First-principles data

When Sr₃CrN₃ (P6₃/m) is calculated with PBE, the electronic DOS in a window of about ±0.4 eV centered on the Fermi energy is 0.272 states/eV per atom.

When a Zn-for-Al substitution (5-fold site) in BaAl₄ (I4/mmm) (1-in-20 replacement) is calculated with WC, the electronic DOS in a window of about ±0.4 eV centered on the Fermi energy is 0.283 states/eV per atom.

When Bi substituting for Si in fluorite-type CoSi2 (Fm-3m) (1 in 16) is calculated with r2SCAN+SOC, the electronic DOS in a window of about ±0.4 eV centered on the Fermi energy is 0.301 states/eV per atom.

When Fe₄CoPt₂Ni (Amm2) is calculated with WC, the electronic DOS in a window of about ±0.4 eV centered on the Fermi energy is 0.990 states/eV per atom, the spin polarization around the Fermi energy is -43.20 % and the largest local spin magnetic moment μ_spin is 2.675 μB.

When neutral C at an interstitial site in Ti₃NbN₄ (P4/mmm) (32-atom supercell) is calculated with PBEsol, the electronic DOS in a window of about ±0.4 eV centered on the Fermi energy is 0.409 states/eV per atom.

We ran r2SCAN on neutral B at an interstitial site in delta-tungsten mononitride (P6̄m2) (36-atom supercell) and found that its electronic DOS in a window of about ±0.4 eV centered on the Fermi energy is 0.406 states/eV per atom.

When an O-for-C substitution in NbMoCN (P3m1) (1-in-9 replacement) is calculated with PBEsol, the electronic DOS in a window of about ±0.4 eV centered on the Fermi energy is 0.305 states/eV per atom.

We ran PBE on an As-for-Ge substitution (10-fold site) in Ta₅Ge₃ (I4/mcm) (8.33% As substitution) and found that its electronic DOS in a window of about ±0.4 eV centered on the Fermi energy is 0.412 states/eV per atom.

When ZrTa₄C₅ (R3̄m) is calculated with PBEsol, the electronic DOS in a window of about ±0.4 eV centered on the Fermi energy is 0.291 states/eV per atom.

We ran rSCAN on a Sb-for-Si substitution (9-fold site) in α-pentatantalum trisilicide (I4/mcm) (16.7% Sb substitution) and found that its electronic DOS in a window of about ±0.4 eV centered on the Fermi energy is 0.414 states/eV per atom.

When a neutral Pb vacancy in AgPb (Pm-3m) (32-atom cell) is calculated with LDA, the electronic DOS in a window of about ±0.4 eV centered on the Fermi energy is 0.367 states/eV per atom.

We ran PBE on an O-for-N substitution in TiMoN₂ (P3̄m1) (1-in-18 replacement) and found that its electronic DOS in a window of about ±0.4 eV centered on the Fermi energy is 0.314 states/eV per atom.

We ran PBEsol on BaTiGe (P4/nmm) (under -1.6% of biaxial strain in the (001) plane) and found that its electronic DOS in a window of about ±0.4 eV centered on the Fermi energy is 1.195 states/eV per atom.

We ran r2SCAN on a neutral Au-on-In antisite defect in Au₂InGa₂ (P6₃/mmc) (30-atom supercell) and found that its electronic DOS in a window of about ±0.4 eV centered on the Fermi energy is 0.327 states/eV per atom.

When a neutral Hf vacancy in HfTiCO (R3m) (28-atom cell) is calculated with PBEsol, the electronic DOS in a window of about ±0.4 eV centered on the Fermi energy is 0.321 states/eV per atom.

We ran r2SCAN on a F-for-N substitution (site 3 of 3) in Zr₆CN₃ (R3) (1-in-9 replacement) and found that its electronic DOS in a window of about ±0.4 eV centered on the Fermi energy is 0.474 states/eV per atom.